Simulation summary

An O atom (neighbours In at 2.05 Å (which has 6 O), In at 2.12 Å (5 O), In at 2.13 Å (6 O)) in amorphous form of InGaZnO4 (pristine structure from quench run 6, 1 eV line broadening, absolute energy scale set by the measured peak of ZnO) was studied in LAK with a full core hole on r2SCAN geometries (remark: not checked against measurements; a learned potential made the glass), where its O K-edge absorption cross section at the 1st of 4 peaks equals 1.06 Mb, its σ_abs at O K-edge peak 2 of 4 equals 0.58 Mb, its oxygen K-edge X-ray absorption cross section at peak 3 of 4 equals 0.72 Mb and its maximum cross-section of the 4th of 4 peaks in the O K-edge absorption spectrum equals 0.42 Mb.